DFT results

HSE06 run on Ga4Sb3As [P-43m] finished: computed direct band gap = 0.71 eV; vs measured: GaAs0.25Sb0.75 (alloy, F-43m): band gap 0.68 eV (polycrystal, 300 K, optical)
HSEsol run on pyrochlore lutetium stannate finished: computed direct band gap = 4.53 eV, crystal density = 8.70 g/cm^3, formation energy with respect to competing phases = -25 meV atom⁻¹
r²SCAN run on MgHf₄N₅ [I4/m], neutral missing N atom (VN), N-rich finished: E_f = 4.21 eV
r2SCAN+U run on sodium iron double molybdate (NaFeMo₂O₈) [C2/c] finished: compression modulus = 39 GPa
band alignment in G0W0 (on r2SCAN's bands) run on Ba₃In₂O₆(0 0 1) surface [I4/mmm], against: water finished: height of the G0W0 conduction band minimum above the proton reduction level at pH 7 = 1.01 eV, depth of the G₀W₀ valence band maximum below the water oxidation level at pH 7 = 0.25 eV, lower of the G0W0 driving forces for HER and OER on the most stable facet at pH 7 = 0.25 eV
r2SCAN+rVV10 run on Na₂LiAlP₂ [Cmce] finished: ΔHf = -0.78 eV/atom
r²SCAN run on Cu₆TiVSe₈ [F-43m] finished: net magnetization = 0.00 μB per atom
r2SCAN+rVV10 run on PbY₂O₂ [I4/mmm] finished: ΔHf = -2.84 eV/atom